According to transition-state theory on rev-vdW-DF2//r2SCAN+rVV10 (no better than guessing on published processes), the initial uptake of MoCl5 after the inhibitor CF3COOH (100 Pa; a full layer wherever it stays) on clean TiN(100) vs. a-SiO$_{2}$ with 4.1 OH/nm² (precursor at 10 Pa) (remark: this method missed its lab check on sticking probabilities; first steps on ideal surfaces, not a film's selectivity; one patch of a glass that a learned potential made; the slab has a lower form; this approach missed its lab check on selectivity; uptake on TiN(100) may be too low) has a log10 of the uptake rate ratio, TiN(100) versus SiO$_{2}$, 250 °C of -32.0, a log10 of the uptake rate ratio, TiN(100) versus SiO$_{2}$, 400 °C of -25.3 and a log10 of the uptake rate ratio, TiN(100) versus SiO$_{2}$, 550 °C of -21.0.